{"formula": "FePt intermetallic", "case": "(110) slab, approximately 11 Å thick, {100} in cubic notation, with silicon replacing the outermost iron", "xc": "DFT-PBEsol", "density of states within about 0.2 eV of the Fermi energy [states/eV per atom]": 0.575, "largest atomic spin magnetic moment [μB]": 2.893}
{"formula": "TaNb3N4", "sg": "P-6m2", "case": "(11-20) surface, 5.9 Å film", "xc": "DFT-PBE", "density of states within about 0.2 eV of the Fermi energy [states/eV per atom]": 0.670}
{"formula": "tetragonal CoAgAl2 intermetallic", "sg": "No. 123", "case": "(110) surface, 6.1 Å slab", "xc": "vdW-DF-C09", "density of states within about 0.2 eV of the Fermi energy [states/eV per atom]": 0.785, "largest atomic spin magnetic moment [μB]": 0.009}
{"formula": "PdNiGe", "sg": "P4/nmm", "case": "(100) surface, 5.4 Å film", "xc": "DFT-PBE", "density of states within about 0.2 eV of the Fermi energy [states/eV per atom]": 0.504}